* α-cristobalite SiO₂(101) slab bearing 4.9 single silanols (≡Si-OH) per square nanometer of surface, band of the Hf-Cl stretch of Cl bonded to Hf (the lower in wavenumber of 2 such; one mode per cell) at the reacting site after the step O-HfCl3* + N2H4 → O-HfCl2(NHNH2)* + HCl (earlier: HfCl4 binds at O-H and loses Cl as HCl), supercell cross-section 1.6 nm²: PBEsol (remark: such values missed their lab check in r2SCAN+rVV10; the product may have lower forms; less sure, as it couples to atoms that were held) harmonic wavenumber 312 cm-1
* vacant O site with 2 N occupying 2 adjacent O sites, near the amorphous Al₂O₃/amorphous InGaZnO₄ interface, 2.0 Å into the a-Al₂O₃ from interface 1: HSE06 (remark: one site in one model; a metastable level; the glass itself may hold the carrier; includes a wider rearrangement of the stack; this method missed its lab check) +3/+2 trap level above the valence band edge of amorphous InGaZnO₄ 1.69 eV, +2/+1 trap level above the valence band edge of amorphous InGaZnO₄ 1.68 eV
* amorphous indium gallium zinc oxide with an atomic ratio of In:Ga:Zn = 4:2:3, Zn atom (bonded to 4 O at 1.93 to 1.99 Å), defect-free, melt-quenched sample 6: LAK on r2SCAN geometries (remark: such values missed their lab check; a learned potential made the glass; the sign means little, as η is near 1) C_Q(⁶⁷Zn) -6.3 MHz
* the gas-phase dissociative electron attachment e⁻ + NMe2Pr → (CH3)2NCH2CH2 + CH3⁻, parent molecule: N,N-dimethylpropylamine: r2SCAN-D4//ωB97X-D3(BJ) (remark: not checked against measurements) thermodynamic threshold energy at 0 K 3.51 eV
* the gas-phase dissociative electron attachment e⁻ + Hf(NH2)(NMe2) → Hf(NH2) + NMe2⁻: PBE0-D3(BJ)//ωB97X-D3(BJ) (remark: not checked against measurements) thermodynamic threshold energy at 0 K 3.45 eV
* electron-induced cleavage of a free Ir(CO)(PH₃) molecule into neutral Ir(CO), the PH₃⁺ fragment ion and 2 outgoing electrons: CCSD(T)//ωB97X-D3(BJ) (remark: not checked against measurements) thermodynamic threshold energy at 0 K 11.58 eV
* H-free a-SiO_xC_y with 9 at.% C (cell composition Si₄₂C₁₀O₆₄), one Kr atom, most favorable site in one cell, center to nearest glass atom 3.57 Å before insertion, shortest contact after insertion 3.57 Å for Kr–O, no thermal motion: r2SCAN+rVV10 (remark: the glass is a bond-switching model) net atomic charge on Kr (Bader) 0.01 e, Δr_max of the host atoms 0.01 angstrom, glass deformation energy E_def 0.00 eV
* self-trapped holes (a peroxide at charge +2) in amorphous Ga-Zn oxide (Ga:Zn = 1:1), charge +2, as a peroxide ion, with O bonded to Ga at 1.89 Å, Ga at 2.15 Å, and O bonded to Zn at 2.08 Å, Zn at 2.13 Å, Zn at 2.17 Å: r2SCAN (remark: a learned potential made the glass; the holes would rather be in the valence band) O–O bond distance 1.484 angstrom, harmonic wavenumber of the highest localised defect vibration (host immobilised) 883 cm-1, mean atoms-in-molecules (AIM) charge of that oxygen -0.71 e